DFT results

r2SCAN+rVV10 run on OH-terminated α-cristobalite SiO2(101) with 4.9 single Si-OH groups per nm², band of the Si-O stretch of O bonded to Hf and Si (mixed with the bend of OH bonded to Si; the higher in wavenumber of 2 such; one mode per cell) at the reacting site after the step Hf-O-H* + SiH(NMe2)3 → Hf-O-SiH(NMe2)2* + HNMe2 (earlier: HfCl4 binds at O-H and loses Cl as HCl, then H2O replaces the grafted group's Cl with OH, releasing HCl (three times)), in-plane cell area of 1.6 nm² (remark: not checked against measurements; the product may have lower forms) finished: absolute IR intensity A per cell (E-field perpendicular to the surface) = 310 km/mol